First-principles data

Within r²SCAN, the sodium calcium copper germanide NaCa₂Cu₆Ge₆ (space group I4/mmm) is found to have a r2SCAN resistivity of a square wire of width 8 nm at 300 K of 21.1 μΩ-cm. Within r²SCAN, Li₂IrSn intermetallic (space group F4̄3m) is found to have a r2SCAN resistivity of a square wire of width 8 nm at 300 K of 22.8 μΩ-cm.